First-principles data

Crystal; Symmetry; Functional; Result
Ag3EuP2S8; C2/c, No. 15; DFT (r2SCAN); "mean Bader charge (Ag) 0.49 e; mean Bader charge (Eu) 1.74 e; mean Bader charge (P) 1.56 e; mean Bader charge (S) -0.79 e"
K3YB2O6; Pnnm, No. 58; DFT (r2SCAN); "mean Bader charge (K) 0.84 e; mean Bader charge (Y) 2.29 e; mean Bader charge (B) 2.39 e; mean Bader charge (O) -1.60 e"
AgSe2; C2/m, No. 12; r²SCAN+rVV10; "mean Bader charge (Ag) 0.35 e; mean Bader charge (Se) -0.18 e"
telluronevskite (Bi3TeSe2); P-3m1, No. 164; r²SCAN+rVV10; "mean Bader charge (Bi) 0.68 e; mean Bader charge (Te) -0.44 e; mean Bader charge (Se) -0.80 e"
PuCr2Ba3O9; P-3m1, No. 164; r²SCAN+U; "mean Bader charge (Ba) 1.58 e; mean Bader charge (Cr) 1.89 e; mean Bader charge (Pu) 2.57 e; mean Bader charge (O) -1.23 e"
Pt2Ni; P-3m1, No. 164; DFT (r2SCAN); "mean Bader charge (Ni) 0.50 e; mean Bader charge (Pt) -0.25 e"
Mn7Sc3B2; R-3m, No. 166; DFT (r2SCAN); "mean Bader charge (Sc) 1.46 e; mean Bader charge (Mn) -0.30 e; mean Bader charge (B) -1.13 e"
CaSr3Br6Cl2; C2/m, No. 12; r²SCAN+rVV10; "mean Bader charge (Sr) 1.61 e; mean Bader charge (Ca) 1.57 e; mean Bader charge (Br) -0.79 e; mean Bader charge (Cl) -0.83 e"